formula; space group; case; theory; formation energy [eV/atom]
EuPdCd; Pnma, No. 62; -; DFT-PBE; -0.64
Ba2SrAs2; P-3m1, No. 164; -; DFT-PBE; -1.06
K3Au4; R-3m, No. 166; -; DFT-r2SCAN; -0.34
Ta3NbB4S2; P3m1, No. 156; spin-restricted; r²SCAN+rVV10; -0.92